Simulation summary

CdAl₂GeAs₄ [I4̄2m, tetragonal] / HSE06 / calculated band gap: 1.77 eV
LaSnSbP [P4/nmm, tetragonal] / r2SCAN / calculated band gap: 0.00 eV
HSF [P21] / r²SCAN+D4 / calculated band gap: 2.70 eV
BaMgSiS₄ [P4̄2m, tetragonal] / HSE06 / calculated band gap: 4.50 eV